| crystal | space group | case | method | remark | result | experiment |
|---|---|---|---|---|---|---|
| Rb2GaScO4 | P2/m | on the lattice of K2GaScO4 | r2SCAN+D3(BJ) | - | computed minimum direct band gap 4.073 eV | - |
| SiGeO$_{4}$ | P1 | - | DD-r2SCANH | - | computed VBM–CBM gap 9.44 eV | - |
| InGaBP$_{3}$ | Cm | - | AFQMC | - | E$_{coh}$ 3.959 eV atom⁻¹ | - |
| Cd$_{4}$HgSSe$_{4}$ | R3m | - | DFT-PBEsol | without LO-TO splitting | highest Γ-point phonon frequency 270 cm⁻¹ | - |
| Na$_{2}$Li$_{2}$BaP$_{2}$ | R-3m | - | DFT-HSE06 | - | E$_{f}$ -0.76 eV atom⁻¹ | - |
| K3VO4 | I-42m | -1% biaxial strain in the (001) plane | DFT-r2SCAN | - | a 5.540 Å; unit-cell parameter c 10.42 Å; density ρ 2.412 g/cc; avg. NN distance r$_{NN}$ 2.062 Å; minimum distance from O to its nearest neighbors 1.720 Å; first-shell O bond distance (max.) 1.720 Å | unstrained K3VO4 (β, I-42m): a = 5.93, c = 8.11 Å (powder, X-ray diffraction) |
| bcc Li | - | [001] axis strained by +2.4%, remaining dimensions unchanged | DFT-HSE06 | - | computed VBM–CBM gap 0.00 eV | unstrained Li (bcc, Im-3m): band gap = 0 eV (a metal, no gap) |
| Al4SeS3 | Cm | - | r2SCAN+D3(BJ) | - | reciprocal of the direction-averaged inverse hole effective mass 0.622 m_e | - |
| Ti$_{2}$PdCu | P4/mmm | - | DFT-r2SCAN | - | E$_{f}$ -0.27 eV atom⁻¹ | - |
| YMo$_{2}$Si$_{2}$C | P4/mmm | - | PBEsol+SOC | - | volume per atom 15.3 Å3/atom | - |
| Pb$_{3}$Ge$_{2}$S$_{3}$Se$_{2}$ | R3m | at the lattice parameters of Pb$_{3}$Sn$_{2}$S$_{3}$Se$_{2}$ | DFT (LDA) | doubtful: the cells may differ in a second way, such as a distortion that only some of them made, so their differences needn't come from the stated change | computed VBM–CBM gap 0.35 eV | - |
| kawazulite (Bi$_{2}$Te$_{2}$Se) | - | uniaxial [1-100] strain of +3% | PBE0 | - | computed minimum direct band gap 1.000 eV | unstrained Bi2Te2Se (R-3m): band gap = 0.29 eV (maximum of Bi2Te3-Bi2Se3 alloy series, near this composition) |